Formula & System & Theory & Remark & Initial-state zinc 1s core-electron binding energy minus its mean value in the film without defects [eV] & Initial-state Zn 1s core-level binding energy shift relative to the same atom in the defect-free structure [eV] \\
\hline
amorphous InGaZnO$_4$ & Zn atom (bonded to 4 O; 3.52 Å from the defect) at an O vacancy (charge +2; the missing O was bonded to 2 In and 2 Zn; nearest metals Zn at 2.2 Å, In at 2.4 Å, In at 2.4 Å, Ga at 3.0 Å and Zn at 3.5 Å) & DFT-r2SCAN & not checked against measurements; a learned potential made the glass; includes a lasting rearrangement of the glass; without the cell's charged background, about 0.2 eV higher per unit of positive charge; with the core hole its sign may differ & -0.22 & -0.15 \\